DFT results

At the ωB97M-V//ωB97X-D3(BJ) level, the gas-phase dissociation GeHMe3⁺ → GeMe3⁺ + H (remark: not checked against measurements) shows a fragmentation energy at 0 K of 0.58 eV.